Calculated properties

Within DFT (r2SCAN), DyRhIn (space group P-62m) is found to have a lightness in the CIE L*a*b* color space of 74, a colour parameter a* of 0.00, a CIE b* of -6 and a C* value in CIELAB color space of 6.